Calculated properties

Cd4SeTe5Zn2 in #25, ε_biax = +0.8% in the (010) plane / PBEsol / hole eff. mass (directional harmonic avg.): 0.141 m₀ / strain energy E_s: 0.798 meV atom⁻¹ / mean in-plane stress σ_∥ (positive = tensile): 0.616 GPa
Li4O6TaY in #5 / PBE / hole eff. mass (directional harmonic avg.): 1.786 m₀
Cl5INa6 in #65, ε_biax = +1% in the (001) plane / PBE (remark: doubtful) / hole eff. mass (directional harmonic avg.): 1.311 m₀
AlF7Na2Ni weberite / PBEsol (remark: doubtful) / hole eff. mass (directional harmonic avg.): 8.166 m₀